Simulation summary

Compound & Space group & System & Method & Result \\
\hline
W3MoS6Se2 & P3m1 & +1.5% uniaxial strain along [11-20] & PBE+D3(BJ) & electron band mass 0.65 mₑ \\
PdNiTe2Se2 & P2/m & - & DFT (r2SCAN) & theoretical E$_{g}$ 0.00 eV \\
tetragonal Ge$_{3}$ZrTi$_{2}$O$_{9}$ & P4/mmm, no. 123 & - & SevenNet-0 (machine-learned potential) & volume 12.7 A^3/atom \\
ordered WS$_{0.5}$Se$_{1.5}$ & - & 2D sheet, in-plane uniaxial ε = +3%, ⊥ shortest lattice translation, other dimensions kept constant & DFT-PBEsol & reciprocal of the direction-averaged inverse hole effective mass 2.063 mₑ \\